Computed values

Within r²SCAN-D4//ωB97X-D3(BJ), the gas-phase dissociative electron attachment e⁻ + SiMe2(OtBu) → SiMe2 + OtBu⁻ (remark: not checked against measurements) is found to have a thermodynamic energy threshold E_thr at 0 K of 2.21 eV.
the fragmentation of gaseous SiCl3(OAc) into SiCl3 and OAc⁻ upon electron capture was studied in ωB97M-V//ωB97X-D3(BJ) (remark: not checked against measurements), where its thermodynamic energy threshold E_thr at 0 K equals 1.86 eV.
Within PBE0-D3(BJ)//ωB97X-D3(BJ), the gas-phase dissociative electron attachment e⁻ + Ta(OMe)5 → Ta(OMe)4⁻ + OCH3 (remark: not checked against measurements) is found to have a thermodynamic energy threshold E_thr at 0 K of 3.69 eV.
Within ωB97M-V//ωB97X-D3(BJ), the appearance of H⁺ from gaseous SnH3F under electron impact (co-products: SnH2F + 2 e⁻) (remark: not checked against measurements) is found to have a thermodynamic energy threshold E_thr at 0 K of 16.62 eV.
Within ωB97M-V//ωB97X-D3(BJ), the gas-phase dissociative ionization e⁻ + SnH2Me → SnHMe + H⁺ + 2 e⁻ (remark: not checked against measurements) is found to have a thermodynamic energy threshold E_thr at 0 K of 15.46 eV.
Within r²SCAN-D4//ωB97X-D3(BJ), the gas-phase ion-pair formation e⁻ + IrCp(CO)(PF3) → IrCp(PF3)⁻ + CO⁺ + e⁻ (remark: not checked against measurements) is found to have a thermodynamic energy threshold E_thr at 0 K of 15.31 eV.
Within ωB97M-V//ωB97X-D3(BJ), the gas-phase dissociative ionization e⁻ + InBr3(py) → InBr3 + pyridine⁺ + 2 e⁻ (py: pyridine) (remark: not checked against measurements) is found to have a thermodynamic energy threshold E_thr at 0 K of 10.45 eV.
gas-phase negative ion formation via e⁻ + CF3CH2OCF2CHF2 → CHF2CFOCH2CF3 + F⁻ (parent molecule: 1,1,2,2-tetrafluoroethyl 2,2,2-trifluoroethyl ether) was studied in r²SCAN-D4//ωB97X-D3(BJ) (remark: not checked against measurements), where its thermodynamic energy threshold E_thr at 0 K equals 1.80 eV.
Within B2GP-PLYP-D3(BJ)//ωB97X-D3(BJ), the gas-phase dissociative ionization e⁻ + mmp → CH3OCH2C(O)CH3 + CH3⁺ + 2 e⁻ (parent molecule: 1-methoxy-2-methyl-2-propoxyl radical) (remark: not checked against measurements) is found to have a thermodynamic energy threshold E_thr at 0 K of 9.85 eV.
gas-phase negative ion formation via e⁻ + SiCl2(CO) → SiCl(CO) + Cl⁻ was studied in r²SCAN-D4//ωB97X-D3(BJ) (remark: not checked against measurements), where its thermodynamic energy threshold E_thr at 0 K equals -0.13 eV.
gas-phase negative ion formation via e⁻ + ReOCl2 → ReCl2 + O⁻ was studied in ωB97M-V//ωB97X-D3(BJ) (remark: not checked against measurements), where its thermodynamic energy threshold E_thr at 0 K equals 4.98 eV.
Within ωB97M-V//ωB97X-D3(BJ), dissociative ionization of gaseous Ru(OH)3 to Ru(OH)2⁺ + OH + 2e⁻ by electron impact (remark: not checked against measurements; a ground state's spin is unsure) is found to have a thermodynamic energy threshold E_thr at 0 K of 11.72 eV.
the gas-phase dissociative ionization e⁻ + i-C3F7OCH3 → (CF3)2CFOCH2 + H⁺ + 2 e⁻ (parent molecule: heptafluoroisopropyl methyl ether) was studied in ωB97M-V//ωB97X-D3(BJ), where its thermodynamic energy threshold E_thr at 0 K equals 17.69 eV.
the gas-phase dissociative electron attachment e⁻ + CrMe → Cr⁻ + CH3 was studied in r²SCAN-D4//ωB97X-D3(BJ) (remark: not checked against measurements), where its thermodynamic energy threshold E_thr at 0 K equals 1.50 eV.
the gas-phase dissociative ionization e⁻ + ZnMe(GeH3) → Zn(GeH3) + CH3⁺ + 2 e⁻ was studied in CCSD(T)//ωB97X-D3(BJ) (remark: not checked against measurements), where its thermodynamic energy threshold E_thr at 0 K equals 12.89 eV.
Within ωB97M-V//ωB97X-D3(BJ), gas-phase negative ion formation via e⁻ + InFCl2 → InCl2 + F⁻ (remark: not checked against measurements) is found to have a thermodynamic energy threshold E_thr at 0 K of 1.15 eV.